Task: estimate the DFT (r2SCAN) result for Li substituting for Mg in BaMg2Sb2 in I4/mmm (1 in 18).
Answer: a 4.589 Å, lattice parameter c 14.61 Å, average distance from the dopant site to its 8 nearest neighbors 3.033 Å and relative change in volume per atom -0.752 %

Q: What does SOGGA give for Co4P4Te3Se in Pc (remark: doubtful: the gap is so narrow that the bands may be inverted)?
A: The hole effective mass (harmonic mean over directions) is 0.491 m_e.

Q: What does r²SCAN+SOC give for the (10-10) LaAg2Zn surface in R-3m (7.9 Å slab)?
A: The N(E) within ~0.2 eV of E_F is 0.725 states/eV per atom.

Task: estimate the hybrid DFT (HSE06) result for Ta2Mn3Ni in R-3m.
Answer: computed band gap 0.0 eV

Q: What does PET-MAD-S 1.6 (machine-learned potential) give for Sr3In2Sn2 in Immm?
A: The V/N is 34 Å3/atom.

Task: estimate the DFT (r2SCAN) result for TiNb2Ge6 in C222.
Answer: K_0 146 GPa

Q: What does DFT (LDA) give for Ag substituting for Al in MoSi2-type Au2Al in I4/mmm (1 in 9) (remark: doubtful: it includes the strain energy of another functional's geometry)?
A: The energy of substitution is 1.3 eV.

Q: What does MS1 give for Sr on the K site (next to 3 Bi and 6 K) in RbK2Bi in P-6m2 (1 out of 12) (remark: doubtful: it includes the strain energy of another functional's geometry)?
A: The energy of substitution is -0.3 eV.